Computed values

| formula | case | theory | breaking W–C bond length [Å] | W-C Mayer bond order (breaking bond) | r(W–Si) for the bond being formed [Å] | Mayer bond order (MBO) of the W–Si bond being formed | r(Si–C) for the bond being formed [Å] | Mayer bond order (MBO) of the Si–C bond being formed |
|---|---|---|---|---|---|---|---|---|
| saddle point for gas-phase formation of W(SiF₂CH₃)(CH₃)₅ from W(CH₃)₆ and SiF₂ by insertion | reaction path with 2S+1 = 1 | ωB97X-V | 2.17 | 1.01 | 3.28 | 0.35 | 2.84 | 0.10 |